DFT results

HSE06+D3(BJ) run on C7H5Br2NO2 (space group P-1) finished: theoretical minimum vertical band gap = 3.842 eV, hole conductivity effective mass (directional harmonic mean) = 2.914 m₀
DFT-PBEsol run on Cd3STe2 (space group Imm2), -3% biaxial strain in the (001) plane, other dimensions held finished: theoretical minimum vertical band gap = 0.591 eV
PBEsol0 run on Se2SnZn (space group I-42d) finished: theoretical minimum vertical band gap = 1.979 eV
DFT-HSE06 run on M-Nb2O5, -2% uniaxial strain along [110] finished: theoretical minimum vertical band gap = 3.299 eV, energy difference ΔE with respect to the unstrained lattice = 5.435 meV per atom, uniaxial stress (tension positive) = -6.330 GPa; vs lab value: unstrained Nb2O5 (orthorhombic, Pbam): band gap = 3.5 eV
DD-r²SCANH run on C8H6BrN3O2 (space group P-1), -1.2% biaxial strain in the (001) plane finished: theoretical minimum vertical band gap = 5.526 eV
vdW-DF2 run on S (space group Cmcm) finished: theoretical minimum vertical band gap = 1.368 eV
rVV10 run on Al2C6Cl10N2S4 (space group P-1), at 2 GPa finished: theoretical minimum vertical band gap = 0.787 eV
MS-B86bl run on C6H2I4 (space group P21/c) finished: theoretical minimum vertical band gap = 2.853 eV
DFT-HSE06 run on MgPb3SnTe5 (space group R3m), -2% uniaxial strain along [11-20] finished: theoretical minimum vertical band gap = 0.997 eV
AM05 run on Ni2PdPtSi4Ti4 (space group Pm), on the lattice of Hf4PdPtNi2Si4 finished: theoretical minimum vertical band gap = 0.683 eV
SCAN run on B4AlP3As2 (space group Imm2) finished: theoretical minimum vertical band gap = 1.228 eV
DD-RSH-CAM run on AsBaCdF (space group P4/nmm), +0.75% uniaxial strain along [001] finished: theoretical minimum vertical band gap = 1.943 eV
DFT-HSE06 run on BaO3Ti (space group P21/m) finished: theoretical minimum vertical band gap = 5.450 eV; vs lab value: BaO3Ti (tetragonal, P4mm): smallest direct gap = 3.13 eV (single crystal, 298 K, from k^2 extrapolation, optical absorption edge)
HSE03 run on InSiTe3 (space group P-31m) finished: theoretical minimum vertical band gap = 1.123 eV, median photon energy of the optical transitions = 3.831 eV
GW (G₀W₀@r²SCAN) run on Li8WSe3O16 (space group P2) finished: theoretical minimum vertical band gap = 5.330 eV, median photon energy of the optical transitions = 12.50 eV
HSE06+D3(BJ) run on Cl5HSi2 (space group P21/c) finished: theoretical minimum vertical band gap = 6.064 eV, hole conductivity effective mass (directional harmonic mean) = 2.878 m₀
DFT-HSE06 run on C5Cl3MnO5Sn (space group P21/c), +2% biaxial strain in the (001) plane, other dimensions held finished: theoretical minimum vertical band gap = 4.677 eV
DFT-HSE06 run on C2H12B2N2 (space group P21/c) finished: theoretical minimum vertical band gap = 7.776 eV, hole conductivity effective mass (directional harmonic mean) = 1.917 m₀
B3PW91 run on BiI6InNa2 (space group R3), +1% biaxial strain in the (0001) plane, other dimensions held finished: theoretical minimum vertical band gap = 2.729 eV
PBEsol+U run on anatase O2Ti (space group I41/amd), +2% biaxial strain in the (001) plane finished: theoretical minimum vertical band gap = 2.686 eV; vs lab value: unstrained O2Ti (anatase, I41/amd): smallest direct gap = 3.5 eV
DFT-HSE06 run on Ba2BiO9ScZr2 (space group Cmmm) finished: theoretical minimum vertical band gap = 3.512 eV, median photon energy of the optical transitions = 7.790 eV
DFT-HSE06 run on HgMgP4Si2 (space group I-4) finished: theoretical minimum vertical band gap = 2.168 eV, hole conductivity effective mass (directional harmonic mean) = 0.371 m₀
DFT-PBEsol run on stillwellite-type BO5PPb finished: theoretical minimum vertical band gap = 4.587 eV
r²SCAN0 run on Na2SrSe2 (space group P-3m1), +1% biaxial strain in the (11-20) plane finished: theoretical minimum vertical band gap = 4.298 eV